Calculated properties

According to rev-vdW-DF2, a methylcyclopentadienyl (MeCp) adlayer on the (100) face of iridium (in-plane cell area 1.86 nm²) has a work function (2.1 per nm²) of 4.01 eV, a mean Bader charge per adsorbate (2.1 per nm²) of -0.25 e, a work function (2.7 per nm²) of 3.77 eV and a mean Bader charge per adsorbate (2.7 per nm²) of -0.29 e.